Computed values

| Formula | Symmetry | System | Method | Theoretical E_gap [eV] | expt. |
|---|---|---|---|---|---|
| LaBe2H7 | Cm | - | r2SCAN | 2.78 | - |
| Ni3Al | Fm-3m | - | r2SCAN | 0.00 | Ni3Al (phase not stated): band gap = 0 eV (metallic, no gap) |
| LaNiIr4 | Cmmm | - | r2SCAN | 0.00 | - |
| LaPt2Al | P63/mmc | - | r2SCAN | 0.00 | - |
| YZrO2N | P63cm | - | DD-r2SCANH with spin-orbit coupling | 3.80 | - |
| OsRhSb5Se | P1 | - | HSE06 | 0.31 | - |
| Te2Cl | Pnma | spin-restricted | HSEsol | 1.68 | - |
| Sr2AuAs | P21/m | - | r2SCAN | 1.00 | - |